Calculated properties

- HfPtPd2 in P4/mmm: MS2 density of states within about 0.2 eV of the Fermi level 0.157 states/eV per atom, mean Fermi velocity 3.797 10⁵ m/s
- MnFe₅ in F4̄3m, at 5 GPa: r²SCAN density of states within about 0.2 eV of the Fermi level 0.393 states/eV per atom, spin polarisation near the Fermi level 52.23 %, largest spin moment on one atom 3.570 μB
- ZnTl₂Se₄ in I4̄: PET-OMAD-S (machine-learned potential) (remark: without LO-TO splitting) highest zone-center phonon 210 cm⁻¹
- LaHS₂ in P2₁/m, ε_[100] = -1%, uniaxial: PBEsol energy relative to the unstrained cell 0.440 meV/atom, uniaxial stress, positive in tension -0.655 GPa
- ZnSb2S in R3m: optB88-vdW electron effective mass 0.07 electron masses
- InSnF₅ in Immm: PBEsol lowest optical phonon at the zone centre (negative if imaginary) 24.25 cm⁻¹, mean electronic relative permittivity 2.841, long-wavelength refractive index (mean over directions) 1.685
- BaSrAl₂Ga₂O₈ in P3̄, -0.5% (0001) biaxial strain: DD-RSH-CAM computed band gap 7.54 eV
- NaHSe in Cc: r²SCAN highest zone-centre vibration of the computed cell 2377 cm⁻¹
- V₄FeMo₃ in Fmmm: HSE06 elastic Debye temperature 484.1 K
- TaAl in P2₁3: LAK computed band gap 0.00 eV; vs lab value: TaAl (phase not stated): band gap 0 eV (metallic, no gap)
- Hg₅Se₄Te in R3m: vdW-DF volume 33.8 Å³ per atom
- LiSrAs in P6₃/mmc: LDA computed smallest direct gap 1.221 eV
- LiSr₂AgAs₂ in P6̄m2: HSE06 (remark: doubtful: it includes the strain energy of another functional's geometry) formation energy -1.03 eV per atom
- AgAsSe₂ in R3m: LAK computed band gap 0.41 eV; vs lab value: AgAsSe2 (rocksalt (B1), Fm-3m): band gap 0.9 eV
- PbMnBr₂I₂ in C2/m: MACE-MPA-0+D3(BJ) (machine-learned potential) volume 34.4 Å³ per atom
- CsKLi₂ZrSe₄ in P2: MS1 volume 31.8 Å³ per atom
- In₂Ga₂PSb₃ in Cm, at 3 GPa: r²SCAN+D3(BJ) volume 27.7 Å³ per atom
- Be2Mg2Se3Te in R3m, -2% uniaxial strain along [1-100]: MACE-MPA-0 (machine-learned potential) energy relative to the unstrained cell 1.658 meV/atom, uniaxial stress, positive in tension -1.131 GPa
- BaZrV₂O₈ in P3̄m1: r²SCAN+rVV10 (remark: doubtful) hole mass (harmonic mean over directions) 2.091 m_e
- LiZn2InO4 in I-42m: MACE-MPA-0 (machine-learned potential) volume 12.8 Å³ per atom
- Hf₂Mo in I4/mmm: r²SCAN formation energy 0.00 eV per atom
- Na6OTe2 in Fm-3m: r²SCAN+D3(BJ)-ATM static dielectric constant 12.1
- In3AlAs4 in Pm: r²SCAN volume 27.0 Å³ per atom
- SnSiGe₂ in P4̄m2: PBEsol shear modulus (Hill average) 39.67 GPa, Young's modulus (Hill average) 98.54 GPa, elastic constant C11 120.6 GPa, elastic constant C12 26.69 GPa, elastic constant C13 43.61 GPa, elastic constant C33 103.5 GPa